DFT results

Compound & Symmetry & System & Theory & Result \\
\hline
Ni2Pd2Zr3P4 & Pm, No. 6 & - & PBEsol+DMFT & largest local d moment surviving at long times in the paramagnet 0.037 μB; highest instantaneous on-site magnetic moment of the d electrons 0.997 μB; QP mass enhancement 1.075 \\
Al12Mo & Im-3, No. 204 & - & PBEsol+DMFT & largest local d moment surviving at long times in the paramagnet 0.058 μB; highest instantaneous on-site magnetic moment of the d electrons 1.694 μB; QP mass enhancement 1.015 \\
Ga2Co5Fe & I4/mmm, No. 139 & ε_[100] = +1%, uniaxial & PBEsol+DMFT & largest local d moment surviving at long times in the paramagnet 2.519 μB; highest instantaneous on-site magnetic moment of the d electrons 2.751 μB \\
Ir9CrV2 & P4/mmm, No. 123 & - & PBEsol+DMFT & largest local d moment surviving at long times in the paramagnet 1.428 μB; highest instantaneous on-site magnetic moment of the d electrons 2.449 μB; QP mass enhancement 1.668 \\
Hf3Zr2VN6 & P3m1 & +2% biaxial strain in the (0001) plane & PBEsol+DMFT & largest local d moment surviving at long times in the paramagnet 1.201 μB; highest instantaneous on-site magnetic moment of the d electrons 2.053 μB; QP mass enhancement 1.893 \\
MnScNS & P4/mmm, No. 123 & - & PBEsol+DMFT & largest local d moment surviving at long times in the paramagnet 4.105 μB; highest instantaneous on-site magnetic moment of the d electrons 4.190 μB \\
Al2PdF8 & C2/m, No. 12 & - & PBEsol+DMFT & largest local d moment surviving at long times in the paramagnet 1.879 μB; highest instantaneous on-site magnetic moment of the d electrons 1.908 μB \\
InAuPdZr & F-43m, No. 216 & +1% isotropic strain within the (111) plane & PBEsol+DMFT & largest local d moment surviving at long times in the paramagnet 0.019 μB; highest instantaneous on-site magnetic moment of the d electrons 0.714 μB; QP mass enhancement 1.006 \\
Ru7Ag & Fmm2 & on the lattice of Co7Ag & PBEsol+DMFT & largest local d moment surviving at long times in the paramagnet 0.092 μB; highest instantaneous on-site magnetic moment of the d electrons 1.526 μB; QP mass enhancement 1.147 \\
AlMn & P4/mmm, No. 123 & ε_[110] = -1.5%, uniaxial & PBEsol+DMFT & largest local d moment surviving at long times in the paramagnet 2.256 μB; highest instantaneous on-site magnetic moment of the d electrons 2.754 μB \\
1T-VS2 & P-3m1, No. 164 & P = 4.5 GPa & PBEsol+DMFT & largest local d moment surviving at long times in the paramagnet 0.334 μB; highest instantaneous on-site magnetic moment of the d electrons 1.813 μB; QP mass enhancement 1.323 \\
NbHfSe2Te2 & C2/m, No. 12 & +0.5% isotropic strain within the (100) plane & PBEsol+DMFT & largest local d moment surviving at long times in the paramagnet 0.286 μB; highest instantaneous on-site magnetic moment of the d electrons 1.759 μB; QP mass enhancement 1.153 \\
HfMnCrO6 & P312 & on the lattice of TiMnCrO6 & PBEsol+DMFT & largest local d moment surviving at long times in the paramagnet 2.868 μB; highest instantaneous on-site magnetic moment of the d electrons 3.074 μB \\
MoWSi3C5 & R3m, No. 160 & -1.5% isotropic strain within the (0001) plane & PBEsol+DMFT & largest local d moment surviving at long times in the paramagnet 0.138 μB; highest instantaneous on-site magnetic moment of the d electrons 1.735 μB; QP mass enhancement 1.046 \\
Mn4GaSi3 & R3 & - & PBEsol+DMFT & largest local d moment surviving at long times in the paramagnet 1.264 μB; highest instantaneous on-site magnetic moment of the d electrons 2.263 μB; QP mass enhancement 2.634 \\
Ru6TiGe6 & P6/mmm, No. 191 & - & PBEsol+DMFT & largest local d moment surviving at long times in the paramagnet 0.716 μB; highest instantaneous on-site magnetic moment of the d electrons 1.704 μB \\
MnPd2Co3 & C2/m & - & PBEsol+DMFT & largest local d moment surviving at long times in the paramagnet 3.805 μB; highest instantaneous on-site magnetic moment of the d electrons 3.914 μB \\
Pd3Te8 & R-3 & +0.8% uniaxial strain along [0001] & PBEsol+DMFT & largest local d moment surviving at long times in the paramagnet 0.032 μB; highest instantaneous on-site magnetic moment of the d electrons 0.792 μB; QP mass enhancement 1.021 \\
Pt3Mn5 & P4/mmm, No. 123 & - & PBEsol+DMFT & largest local d moment surviving at long times in the paramagnet 3.537 μB; highest instantaneous on-site magnetic moment of the d electrons 3.705 μB \\
Ti2Cl3Br3 & Amm2, No. 38 & +1.5% isotropic strain within the (010) plane & PBEsol+DMFT & largest local d moment surviving at long times in the paramagnet 0.566 μB; highest instantaneous on-site magnetic moment of the d electrons 1.436 μB; QP mass enhancement 1.679 \\
PdCaO3 & P6_3mc, No. 186 & - & PBEsol+DMFT & largest local d moment surviving at long times in the paramagnet 0.022 μB; highest instantaneous on-site magnetic moment of the d electrons 1.104 μB \\
Co2Fe2Mn3 & Fmmm, No. 69 & ε_[001] = +0.8%, uniaxial & PBEsol+DMFT & largest local d moment surviving at long times in the paramagnet 3.363 μB; highest instantaneous on-site magnetic moment of the d electrons 3.570 μB \\
Ni3MnSe2S2 & Cmm2, No. 35 & - & PBEsol+DMFT & largest local d moment surviving at long times in the paramagnet 0.164 μB; highest instantaneous on-site magnetic moment of the d electrons 2.036 μB; QP mass enhancement 1.346 \\
MoSc3N4 & P2/c, No. 13 & - & PBEsol+DMFT & largest local d moment surviving at long times in the paramagnet 0.238 μB; highest instantaneous on-site magnetic moment of the d electrons 1.732 μB; QP mass enhancement 1.270 \\